First-principles data

## silicon (Si), $\mathrm{Ga_{Si}}$–$\mathrm{Cr_{i}}$ center, charge +1, spin 2, about Cs symmetry, nucleus: Si with 4 Si at 2.33 to 2.36 Å, 4.85 Å from the atom with the most spin, mean of 2 alike
hybrid DFT (HSE06) results
atomic spin population (Voronoi partitioning): 0.009 electrons
atomic s spin population ρ$_{s}$ (PAW sphere): 0.002 electrons
integrated d spin density inside the atomic PAW sphere: 0.001 electrons